Computed values

gaseous nitric acid (HNO3), N atom (bonded to 3 O), free molecule / r2SCAN+rVV10 / shortest bond length N-O 1.19 Å / longest bond length N-O 1.42 Å